Calculated properties

Compound	Symmetry	Method	Density of states N(E) averaged over approximately EF ± 0.4 eV [states/eV per atom]	Spin polarisation near the Fermi level [%]	Largest single-site spin moment (m_max) [μB]
Sc₃CoAu₂	P4/mmm	DFT (PBEsol)	0.739	-0.92	0.677